* Ca$_4$Ag$_3$CsBr$_{12}$ (Im$\bar{3}$): r2SCAN+rVV10 highest NQR line (Ca) 0.058 MHz, field gradient Vzz (Br) -10.6 ×10²¹ V/m², field gradient's asymmetry (Br) 0.28, quadrupole coupling size (Br) 79.0 MHz, highest NQR line (Br) 40.0 MHz